Formula  Space group  Theory  Result
Sb₄Se₃S₃  Pmc2₁, #26  HSE06+D3  energy of formation -0.29 eV per atom
Bi₃Ga₄As  P4̄3m, #215  r2SCAN+rVV10  free path beyond which half of the heat is carried at 300 K by the Boltzmann equation in r2SCAN 130.0 nm; share of the heat-carrying phonons' scattering that is by four-phonon collisions at 300 K by the Boltzmann equation in r2SCAN 24.0 %
La2S3  Pnma  r²SCAN  lattice thermal conductivity in its best direction at 300 K by the Boltzmann equation in r2SCAN 3.37 W/(m K)
langasite-type TaGa₃Ba₃Si₂O₁₄  -  HSE06  net moment 0.00 μB per atom